Nb9CsC6Se6 (space group P-31m) / r2SCAN meta-GGA / shear modulus: 37 GPa / Young's modulus: 94 GPa
Pd3RhSi2 (space group P-62m) / r2SCAN meta-GGA / shear modulus: 49 GPa / Young's modulus: 136 GPa
half-Heusler PdScSb (space group F-43m) / r2SCAN meta-GGA / shear modulus: 51 GPa / Young's modulus: 131 GPa
PtCa2Si3 (space group Fmmm) / r2SCAN meta-GGA / shear modulus: 51 GPa / Young's modulus: 126 GPa
CaLi2B4C4 (space group P2/c) / r2SCAN+rVV10 / shear modulus: 102 GPa / Young's modulus: 251 GPa
InRu2Sc2 (space group P4/mbm) / r2SCAN meta-GGA / shear modulus: 38 GPa / Young's modulus: 103 GPa
BiW3Ta (space group P4/nmm) / r2SCAN+rVV10 / shear modulus: 52 GPa / Young's modulus: 133 GPa
manganese aluminum (space group Pnma) / r2SCAN meta-GGA / shear modulus: 73 GPa / Young's modulus: 175 GPa
Rb4MgBr6 (space group R-3c) / r2SCAN+rVV10 / shear modulus: 10 GPa / Young's modulus: 25 GPa
SnHfO4 (space group P2/c) / r2SCAN+rVV10 / shear modulus: 87 GPa / Young's modulus: 228 GPa
InHgK3TeS3 (space group P2_1/c) / r2SCAN meta-GGA / shear modulus: 9 GPa / Young's modulus: 24 GPa
Sr5In (space group Cmcm) / r2SCAN meta-GGA / shear modulus: 10 GPa / Young's modulus: 24 GPa
PtTe5 (space group P2/m) / r2SCAN+rVV10 / shear modulus: 25 GPa / Young's modulus: 62 GPa
TiZr2Si4SbSe (space group Amm2) / r2SCAN meta-GGA / shear modulus: 87 GPa / Young's modulus: 208 GPa
NiCo2Nb2TiSi3 (space group Pnma) / r2SCAN meta-GGA / shear modulus: 130 GPa / Young's modulus: 326 GPa
Mn13Ge2I24 (space group P-3) / r2SCAN+U+rVV10 / shear modulus: 10 GPa / Young's modulus: 26 GPa
CoPt2 (space group C2/m) / r2SCAN meta-GGA / shear modulus: 89 GPa / Young's modulus: 238 GPa
La4NiAu3Pb4 (space group P-43m) / r2SCAN meta-GGA / shear modulus: 26 GPa / Young's modulus: 69 GPa
Ba2BiO6As (space group Cmc2_1) / r2SCAN meta-GGA / shear modulus: 15 GPa / Young's modulus: 42 GPa
KNiVO4 (space group R-3) / r2SCAN+U / shear modulus: 28 GPa / Young's modulus: 74 GPa
Ir2Sr (space group Fd-3m) / r2SCAN meta-GGA / shear modulus: 60 GPa / Young's modulus: 161 GPa
MnCaGeO4 (space group P2_1/c) / r2SCAN+U / shear modulus: 39 GPa / Young's modulus: 105 GPa
Zr20Sb12N3Te (space group P-31m) / r2SCAN meta-GGA / shear modulus: 60 GPa / Young's modulus: 153 GPa
Sc17KSe25 (space group P1) / r2SCAN meta-GGA / shear modulus: 37 GPa / Young's modulus: 91 GPa